[r²SCAN+U] NiMnAl2O6 (nickel manganese aluminum oxide) [No. 146], substrate: sapphire(0001): epitaxial strain on sapphire(0001) (best simple lattice match) = 1.7 %, lattice-mismatch strain for the best symmetry-conserving match to an α-Al2O3(0001) substrate = 1.7 %, in-plane strain ε at the optimal simple symmetry-retaining epitaxial match with sapphire(0001) = 1.7 %, MCIA on α-Al₂O₃(0001) (mismatch ≤ 2%) = 20 Å²